DFT results

* SiH₃ overlayer on CoSi₂(110) with both Co and Si exposed, cell cross-section 1.21 nm^2: r2SCAN+rVV10//rev-vdW-DF2 (remark: not checked against measurements) mean energy of formation per adsorbate from SiH₄(g) and H₂(g) at 0.8 per nm² -1.23 eV, mean energy of formation per adsorbate from SiH₄(g) and H₂(g) at 2.5 per nm² -1.26 eV, mean energy of formation per adsorbate from SiH₄(g) and H₂(g) at 3.3 per nm² -1.27 eV, mean energy of formation per adsorbate from SiH₄(g) and H₂(g) at 4.1 per nm² -1.29 eV, mean energy of formation per adsorbate from SiH₄(g) and H₂(g) at 4.9 per nm² -1.31 eV, mean energy of formation per adsorbate from SiH₄(g) and H₂(g) at 5.8 per nm² -1.10 eV
* the aqueous oxidation of the Ge-H bond of GeH(GeH3)F-H (a cluster model of germanium) by HO2⁻, 3 further explicit waters, etchant at 1 mol/L, multistep oxidation: ωB97M-V/C-PCM//B3LYP-D4 (remark: this method missed its lab check; the change with temperature is unreliable; probably too high, as this functional overestimates saddles with a long O-O bond; ωB97M-V's barriers for Ge and SiGe are far above those from measured etch rates) log10 of the Eyring rate constant per bond (s⁻¹) at 80 °C and 1 M etchant -4.9
* transition state for the gas-phase addition reaction WOF₄ + SiH₄ → WH(SiH₃O)F₄, singlet PES: ωB97X-D3(BJ) bond-breaking Si···H distance 1.75 Å, Mayer bond order of the breaking Si–H bond 0.42, bond-forming W···H distance 1.83 Å, MBO(W···H) for the bond being formed 0.52, bond-forming Si···O distance 1.93 Å, MBO(Si···O) for the bond being formed 0.55
* the reaction Ti(N(CH3)2)2(Cp)* → Ti(N(CH3)2)2* + (Cp)* on Si-terminated TiSi(210) (axes b < c < a): harmonic transition-state theory on RPBE//rev-vdW-DF2 (remark: the saddle has no imaginary mode on a rigid slab; the surface itself rearranges; DFT didn't follow the whole path) base-10 logarithm of the forward reaction rate constant in s⁻¹ at 200 °C 8.3, base-10 logarithm of the forward reaction rate constant in s⁻¹ at 300 °C 9.3, base-10 logarithm of the forward reaction rate constant in s⁻¹ at 400 °C 10.0, log10(k_rev/s⁻¹) at 300 °C, per site at unit coverages 7.7